First-principles data

* Ba2AlTaO6 [Fm-3m]: G₀W₀@r2SCAN, before the exciton theoretical band gap by G0W0, before the exciton 5.79 eV
* C4H2BN [R3m]: G₀W₀@r2SCAN, before the exciton theoretical band gap by G0W0, before the exciton 4.83 eV
* SmTaO4 [C2/c]: G₀W₀@r2SCAN, before the exciton (remark: 4f levels left out) theoretical band gap by G0W0, before the exciton 6.30 eV
* KNaS₄ [I-42d]: G₀W₀@r2SCAN, before the exciton theoretical band gap by G0W0, before the exciton 3.90 eV
* Li2Ca2IF5 [P4/nmm]: G₀W₀@r2SCAN, before the exciton theoretical band gap by G0W0, before the exciton 6.91 eV
* LiBaAl₃N₄ [P4₂/m]: G₀W₀@r2SCAN, before the exciton theoretical band gap by G0W0, before the exciton 4.03 eV
* Ca₃Cd₂O₅ [C2/m]: G₀W₀@r2SCAN, before the exciton theoretical band gap by G0W0, before the exciton 3.47 eV
* LiMg₂InO₄ [I4/mmm]: G₀W₀@r2SCAN, before the exciton theoretical band gap by G0W0, before the exciton 5.17 eV
* KW2O4F5 [P2/c]: G₀W₀@r2SCAN, before the exciton theoretical band gap by G0W0, before the exciton 5.55 eV
* α-Li₂O: G₀W₀@r2SCAN, before the exciton theoretical band gap by G0W0, before the exciton 8.20 eV
* BiScO₄ [P-1]: G₀W₀@r2SCAN, before the exciton theoretical band gap by G0W0, before the exciton 2.29 eV
* Ga₅O₆N [C2/m]: G₀W₀@r2SCAN, before the exciton theoretical band gap by G0W0, before the exciton 4.28 eV